{"formula": "tetragonal CuBaN", "sg": "P4_2/mmc, #131", "xc": "DFT (r2SCAN)", "average atomic basin volume of barium from Bader analysis [Å³]": 25.0, "average atomic basin volume of copper from Bader analysis [Å³]": 18.6, "average atomic basin volume of nitrogen from Bader analysis [Å³]": 14.8}